When SiO2 (amorphous) is measured, the electron mass is 0.5 m_e (film, tunnelling effective mass, thermally grown thin oxide, Fowler-Nordheim tunnelling). SiO2 in P6222 was studied in PBEsol, where its electron effective mass equals 0.52 electron masses. Within PBEsol, KLaO2 in R-3m is found to have an electron effective mass of 0.79 electron masses. CaHfMoO6 in P312 was studied in r2SCAN, where its electron effective mass equals 1.80 electron masses. ScTaO4 in P2_1/c (-2.4% biaxial strain in the (001) plane) was studied in optB88-vdW (remark: doubtful), where its electron effective mass equals 1.62 electron masses. SrCeO3 in P3m1 (-3% biaxial strain in the (0001) plane, other dimensions held) was studied in PBE (remark: doubtful), where its electron effective mass equals 9.03 electron masses. InBN2 in P3m1 was studied in LAK, where its electron effective mass equals 0.22 electron masses. Within PBE, CuGaW2O8 in P2 (-1.5% biaxial strain in the (001) plane) is found to have an electron effective mass of 1.43 electron masses. Within PBE, rhombohedral Ba2BiTaO6 (-3% biaxial strain in the (0001) plane, other dimensions held) is found to have an electron effective mass of 0.50 electron masses. Zn2NBr in Pnma (-2.4% biaxial strain in the (100) plane) was studied in PBE, where its electron effective mass equals 0.22 electron masses. Within PBE, Ba2PbWO6 in I4/m (on the lattice of Ba2CaWO6) is found to have an electron effective mass of 0.61 electron masses. A freestanding sheet of SnBiInTe4 was studied in LDA (remark: doubtful: the gap is so narrow that the bands may be inverted), where its electron effective mass equals 0.24 electron masses. Within r2SCAN, Zr2PtNiSn2 in R3m (-1.5% uniaxial strain along [1-100]) (remark: doubtful) is found to have an electron effective mass of 0.92 electron masses. Within rev-vdW-DF2, Ge3SiO8 in C2/m (-2.4% uniaxial strain along [001], other dimensions held) is found to have an electron effective mass of 0.30 electron masses. AlVO4 in P6_3mc was studied in PBEsol, where its electron effective mass equals 2.86 electron masses. Within TPSS, MgO in Fm-3m (at 3 GPa) is found to have an electron effective mass of 0.36 electron masses. Within optB88-vdW, LuPbAsI2 in P-6m2 is found to have an electron effective mass of 1.24 electron masses.